First-principles data

rhombohedral ordered K<sub>0.5</sub>Li<sub>0.5</sub>TaO<sub>3</sub> in R32 by SCAN -> calculated smallest direct gap 2.969 eV
MoN in P63/mmc, +2% biaxial strain in the (0001) plane, other dimensions held by MACE-MPA-0 (machine-learned potential) -> energy relative to the unstrained cell 21.57 meV/atom, mean in-plane stress, positive in tension 16.38 GPa
cubic AlCMn<sub>3</sub> in Pm-3m, ε_[110] = -1.6%, uniaxial by DFT (PBE) -> density of states within about 0.2 eV of the Fermi level 0.758 states/eV per atom, spin polarisation near the Fermi level -41.89 %, largest spin moment on one atom 1.344 μB, energy relative to the unstrained cell 2.804 meV/atom, uniaxial stress, positive in tension -5.113 GPa [expt.: unstrained AlCMn3 (perovskite type, Pm-3m): ordered moment = 1.25 μB (for Mn)]
orthorhombic ordered Hf<sub>0.5</sub>Ti<sub>0.5</sub>Si<sub>2</sub> in F222, under an applied pressure of 5 GPa by r2SCAN meta-GGA -> density of states within about 0.2 eV of the Fermi level 0.318 states/eV per atom
monoclinic CoGeNiSi in Pm, ε_[100] = -0.8%, uniaxial by DFT (PBEsol) -> density of states within about 0.2 eV of the Fermi level 0.335 states/eV per atom, energy relative to the unstrained cell 0.334 meV/atom, uniaxial stress, positive in tension -0.869 GPa
monoclinic ordered Ni<sub>2</sub>Ge<sub>0.25</sub>Si<sub>0.75</sub> in Pm by DFT (PBE) -> density of states within about 0.4 eV of the Fermi level 0.434 states/eV per atom
CdZn2S2Te in P3m1, +1% biaxial strain in the (11-20) plane by Stillinger-Weber (force field) -> volume 24.4 Å³ per atom
monoclinic Al<sub>4</sub>Co<sub>3</sub> in C2/m by DFT (PBEsol) -> formation energy -0.44 eV per atom
rhombohedral ordered ZnS<sub>0.5</sub>Se<sub>0.5</sub> in R3m, ε_[0001] = +1.2%, uniaxial by DFT (PBEsol) -> calculated smallest direct gap 1.353 eV
tetragonal AlBN<sub>2</sub> in P-4m2, -1% (110) biaxial strain by MACE-MPA-0 (machine-learned potential) -> energy relative to the unstrained cell 1.641 meV/atom, mean in-plane stress, positive in tension -3.307 GPa
trigonal Ge<sub>2</sub>PbTe<sub>3</sub> in P-3m1 by DFT (PBE) -> lattice constant a 4.361 Å, lattice constant c 10.85 Å, density 6.833 g/cm³, mean distance to the nearest neighbour 3.062 Å
orthorhombic Ge<sub>3</sub>N<sub>8</sub>Zr<sub>3</sub> in Imm2 by MACE-MPA-0+D3(BJ) (machine-learned potential) -> volume 12.1 Å³ per atom
Al3CuEr2 in R-3m by SevenNet-0 (machine-learned potential) -> volume 19.0 Å³ per atom
cubic Au<sub>3</sub>Ge in Fm-3m by r2SCAN meta-GGA -> volume 17.9 Å³ per atom
tetragonal CaNbO<sub>2</sub>S in P4/mmm by DFT (PBE) -> lowest optical phonon at the zone centre (negative if imaginary) -142.0 cm⁻¹
trigonal CuNiPt in P3m1 by DFT (PBEsol) -> volume 12.5 Å³ per atom